Calculated properties

| formula | space group | theory | result |
|---|---|---|---|
| Y₅Cu₄Zr₁₀N₂₀ | C2/m, no. 12 | DFT (r2SCAN) | formation energy -1.51 eV per atom |
| ThSiPO2N3 | P21/c | DFT (r2SCAN) | volume 12.3 Å³ per atom |